DFT results

Compound	Symmetry	System	Theory	Remark	Result
cubic RhAg3	Pm-3m, No. 221	-	GGA-PBEsol	-	E_f 0.23 eV/atom
monoclinic ordered Sn0.5Ge0.5C	Cm, No. 8	-	HSE06@PBE	-	calculated band gap Eg 2.86 eV
hexagonal AlInO3	P6_3/mmc, No. 194	neutral In-site vacancy, 30-atom supercell	GGA-PBE	-	net spin magnetic moment per cell 2.998 μB; maximum atom-resolved spin moment 0.278 μB
rock-salt ZnO	Fm-3m	neutral Li interstitial, 32-atom cell	r2SCAN meta-GGA	-	maximum host-atom displacement 0.311 Å
triclinic AlGa2In3P6	P1, No. 1	Hg atom occupying an In lattice site (site 1 of 2), 1 in every 9 substituted	GGA-PBEsol	-	a-axis length 5.620 Å; unit-cell parameter b 6.954 Å; length of lattice vector c 8.018 Å; ⟨d⟩ from the doped site to its 4 NNs 2.509 Å; per-atom volume change ΔV/V0 -0.283 %
MnAu2Al	Fm-3m	(110) surface, 6.8 Å film	LDA (VWN)	-	magnetic moment 1.04 μ_B/atom
orthorhombic BiPO4(001) slab	Cmcm, No. 63	3.6 Å thick	r2SCAN meta-GGA	-	surface formation energy 0.45 J m-2
Bi4O4BrCl3	I4mm	-	PBE+D3(BJ)	-	hole effective mass mh* harmonically averaged over directions 1.429 mₑ; isotropic shear modulus μ (Hill approximation) 29.28 GPa; modulus of elasticity (Hill average) 73.73 GPa; ω_max(Γ) of the simulation cell 486.7 cm⁻¹; formation energy referenced to the P4/nmm phases of BiOBr and BiOCl 3.379 meV/atom; ν (Hill average) 0.259
orthorhombic GaNi2Sb(100) slab	Pmn2_1, No. 31	5.4 Å thick	GGA-PBEsol	-	density of states within about 0.2 eV of the Fermi energy 0.661 states/eV per atom
trigonal ordered Cd0.5Hg0.5Te0.25Se0.75	P3m1, No. 156	-	GGA-PBE	doubtful: it includes the strain energy of another functional's geometry	formation energy referenced to the P3m1 phases of CdHgTe2 and CdHgSe2 6.241 meV/atom
orthorhombic ZnMg2O3(001) slab	Immm, No. 71	18.2 Å thick	rigid-ion Morse (force field)	-	surface formation energy 1.99 J m-2
trigonal Zn3STe2	P3m1, No. 156	neutral Te-site vacancy (site 3 of 4), 36-site supercell, all Δμ = 0 relative to the elemental phases	PET-OMAD-S+D3(BJ) (machine-learned potential)	-	defect formation energy 2.66 eV
orthorhombic AlW2Mo	Imm2, No. 44	-	WC	-	calculated band gap Eg 0.00 eV
triclinic ordered Ge1.5Sn0.5SiN4	P1, No. 1	-	GGA-PBE	-	formation energy referenced to the C2 phases of Ge3Si3N8 and Ge3Sn3N8 50.16 meV/atom
SrZrPd2Sb2	R3m	neutral Zr vacancy, 24-atom cell	GGA-PBEsol	-	mean outward NN displacement Δr around the defect -0.390 Å; maximum host-atom displacement 1.456 Å
TiGeSi	C2/c	(001) surface, 4.4 Å film	GGA-PBE	-	density of states within about 0.2 eV of the Fermi energy 0.754 states/eV per atom
monoclinic Al4GaInAs6	P2, No. 3	Sn atom occupying an As lattice site (next to 4 Al), 1 in every 12 substituted	r2SCAN meta-GGA	-	calculated largest eigenvalue gap in the neighborhood of the Fermi level 0.872 eV; calculated E_gap (HOMO-LUMO) 0.000 eV
orthorhombic CoFeB	Ima2, No. 46	-	MACE-MPA-0 (machine-learned potential)	-	E_f -0.30 eV/atom
orthorhombic TiSi(010) slab	Cmmm, No. 65	12.6 Å thick	WC	doubtful: it includes the strain energy of another functional's geometry	surface formation energy 1.39 J m-2
orthorhombic NiCoB	Ima2, No. 46	-	DFT-LDA	-	magnetic moment 0.07 μ_B/atom
monoclinic ordered CoGe0.5Si0.5(001) slab	P2_1, No. 4	13.4 Å thick	DFT-LDA	-	E_vac − EF 4.81 eV
rhombohedral Zr3Te2S(10-10) slab	R32, No. 155	7.4 Å thick	HSE03	doubtful: the step to a band edge, which was taken from another method's bands, may not hold here	calculated band gap Eg 0.24 eV
TiO2	-	(001) film, about 9 Å thick, with Se for the outermost O	GGA-PBE	-	density of states within about 0.2 eV of the Fermi energy 0.461 states/eV per atom; spin polarisation of the electronic states near the Fermi level 59.51 %; maximum atom-resolved spin moment 0.381 μB
hexagonal Hg3Li(0001) slab	P6_3/mmc, No. 194	4.7 Å thick	WC	-	density of states within about 0.2 eV of the Fermi energy 0.410 states/eV per atom
HfNbCN	P-6m2	neutral Hf vacancy, 32-atom cell	r2SCAN meta-GGA	-	density of states within about 0.4 eV of the Fermi energy 0.241 states/eV per atom
L12 Pd3Sn	Pm-3m	(111) surface, 13.8 Å film	CHGNet 0.3.0 (machine-learned potential)	-	surface formation energy 0.64 J m-2
rhombohedral ZrHfCO	R3m, No. 160	neutral antisite Zr on the Hf sublattice, 28-site supercell, all Δμ = 0 relative to the elemental phases	r2SCAN+SOC	doubtful: it includes the strain energy of another functional's geometry	defect formation energy -0.14 eV
delta′-Ti2N	-	P atom occupying a N lattice site, 1 in every 10 substituted	GGA-PBEsol	-	energy of substitution 3.79 eV
InGa2Al3P3As3	Cm	-	GGA-PBEsol	doubtful	average electronic part of the relative permittivity 10.44; long-wavelength index of refraction (isotropic average) 3.231
rhombohedral GeSb2SeTe3	R3m, No. 160	-	HSE06 hybrid DFT	-	calculated band gap Eg 0.42 eV
trigonal AlBN2(11-20) slab	P3m1, No. 156	7.1 Å thick	TPSS	-	EA 2.25 eV
In5GaN6	P31m	Zn substituting for In (site 2 of 2), 1 in 15	MACE-MPA-0 (machine-learned potential)	-	energy of substitution 0.22 eV